| Crystal | Space group | Method | Shear modulus (Hill average) [GPa] | Young's modulus (Hill average) [GPa] | Elastic constant C11 [GPa] | Elastic constant C12 [GPa] | Elastic constant C13 [GPa] | Elastic constant C33 [GPa] |
|---|---|---|---|---|---|---|---|---|
| Li2NbVO6 | R3 | SevenNet-l3i5 (machine-learned potential) | 28.01 | 74.52 | 175.5 | 84.37 | 20.54 | 104.1 |
| NiRuAl6 | P-6m2 | PET-OMat-S (machine-learned potential) | 45.44 | 121.6 | 200.2 | 142.3 | 49.18 | 246.9 |